We ran r²SCAN + Kubo-Greenwood on PBEsol geometries on a random distribution of interstitial boron in Ru [P63/mmc, #194] (3.1 per 100 lattice sites, atoms at rest, averaged over directions) (remark: not checked against measurements) and found that its residual (zero-temperature) resistivity is 8.1 uOhm cm and its concentration-normalised residual resistivity of the defects is 2.6 μΩ cm per % of sites.

When randomly placed B atoms on Si sites in CoSi2 [Fm-3m] (12.1 per 100 lattice sites, or 18% of the Si sites, atoms at rest, averaged over directions) is calculated with LDA + Kubo-Greenwood on PBEsol geometries (remark: not checked against measurements; many defects may have changed form on relaxing), the residual (zero-temperature) resistivity is 214 uOhm cm and the concentration-normalised residual resistivity of the defects is 18 μΩ cm per % of sites.

We ran LDA + Kubo-Greenwood on PBEsol geometries on amorphous solid RuAl (melt-quenched, atoms at rest) (remark: the same calculation in r2SCAN missed its lab check on glasses; one sample is partly crystalline; a learned potential made the glass) and found that its ρ(T → 0) is 198 uOhm cm.

When randomly placed B atoms on Si sites in NiSi [Pnma] (12.0 per 100 lattice sites, or 24% of the Si sites, atoms at rest, averaged over directions) is calculated with LDA + Kubo-Greenwood on PBEsol geometries (remark: not checked against measurements; the extrapolation to zero broadening is over 20% unsure; a cell changed shape, which a film might not allow), the residual (zero-temperature) resistivity is 25.8 uOhm cm and the concentration-normalised residual resistivity of the defects is 2.2 μΩ cm per % of sites.

When randomly placed interstitial N atoms in MoSi2 [I4/mmm] (5.8 per 100 lattice sites, atoms at rest, averaged over directions) is calculated with PBEsol + Kubo-Greenwood (remark: not checked against measurements; the extrapolation to zero broadening is over 20% unsure; the cells have too few levels near the Fermi level for a sure extrapolation; the true value may be far higher, owing to localization; the host has few or slow carriers, so it may be off severalfold), the residual (zero-temperature) resistivity is 433 uOhm cm and the concentration-normalised residual resistivity of the defects is 74 μΩ cm per % of sites.

When Ti randomly substituted for Al in Al3Ti [I4/mmm, #139] (D022 structure, 3.1 per 100 lattice sites, or 4% of the Al sites, atoms at rest, averaged over directions) is calculated with r²SCAN + Kubo-Greenwood on PBEsol geometries (remark: not checked against measurements), the residual (zero-temperature) resistivity is 70.1 uOhm cm and the concentration-normalised residual resistivity of the defects is 22 μΩ cm per % of sites.

When amorphous solid Mo50Al50 (melt-quenched, atoms at rest) is calculated with LDA + Kubo-Greenwood on PBEsol geometries (remark: the same calculation in r2SCAN missed its lab check on glasses; a learned potential made the glass), the ρ(T → 0) is 180 uOhm cm.

We ran LDA + Kubo-Greenwood on PBEsol geometries on amorphous Al8Mo3 (melt-quenched, atoms at rest) (remark: the same calculation in r2SCAN missed its lab check on glasses; a learned potential made the glass) and found that its ρ(T → 0) is 272 uOhm cm.

When anti-site disordering in NbSi2 [P6222, #180] (long-range order parameter 0.50, where 1 is ordered and 0 random, atoms at rest, averaged over directions) is calculated with PBEsol + Kubo-Greenwood (remark: not checked against measurements; the lattice partly rebuilt itself on relaxing; not fully relaxed), the residual (zero-temperature) resistivity is 199 uOhm cm.

We ran PBEsol + Kubo-Greenwood on amorphous solid HfSi (melt-quenched, atoms at rest) (remark: the same calculation in r2SCAN missed its lab check on glasses; a learned potential made the glass) and found that its ρ(T → 0) is 194 uOhm cm.

When Si randomly substituted for Ti in TiSi [Pnma, #62] (6.2 per 100 lattice sites, or 12% of the Ti sites, atoms at rest, averaged over directions) is calculated with r²SCAN + Kubo-Greenwood on PBEsol geometries (remark: not checked against measurements; may be somewhat high, as the method gives the perfect crystal a resistivity too; the host has few or slow carriers, so it may be off severalfold; many defects may have changed form on relaxing), the residual (zero-temperature) resistivity is 161 uOhm cm and the concentration-normalised residual resistivity of the defects is 26 μΩ cm per % of sites.

When randomly placed interstitial H atoms in CuAl2 [I4/mcm] (2.9 per 100 lattice sites, atoms at rest, averaged over directions) is calculated with LDA + Kubo-Greenwood on PBEsol geometries (remark: not checked against measurements; over 15% unsure, as the sampled cells differ), the residual (zero-temperature) resistivity is 6.2 uOhm cm and the concentration-normalised residual resistivity of the defects is 2.2 μΩ cm per % of sites.

We ran r²SCAN + Kubo-Greenwood on PBEsol geometries on Mo randomly substituted for Al in Mo3Al [Pm-3n, #223] (3.1 per 100 lattice sites, or 12% of the Al sites, atoms at rest, averaged over directions) (remark: not checked against measurements) and found that its residual (zero-temperature) resistivity is 85.4 uOhm cm and its concentration-normalised residual resistivity of the defects is 27 μΩ cm per % of sites.

We ran r²SCAN + Kubo-Greenwood on PBEsol geometries on H randomly substituted for N in TaN [Fm-3m, #225] (12.0 per 100 lattice sites, or 24% of the N sites, atoms at rest, averaged over directions) (remark: not checked against measurements; the perfect host distorts too; part may come from the host's own distortion) and found that its residual (zero-temperature) resistivity is 145 uOhm cm and its concentration-normalised residual resistivity of the defects is 12 μΩ cm per % of sites.

When amorphous solid Ru65B35 (melt-quenched, atoms at rest) is calculated with LDA + Kubo-Greenwood on PBEsol geometries (remark: the same calculation in r2SCAN missed its lab check on glasses; a learned potential made the glass), the ρ(T → 0) is 118 uOhm cm.

When randomly placed Al atoms on Pd sites in PdAl [P213] (6.2 per 100 lattice sites, or 12% of the Pd sites, atoms at rest, averaged over directions) is calculated with PBEsol + Kubo-Greenwood (remark: not checked against measurements), the residual (zero-temperature) resistivity is 73.2 uOhm cm and the concentration-normalised residual resistivity of the defects is 12 μΩ cm per % of sites.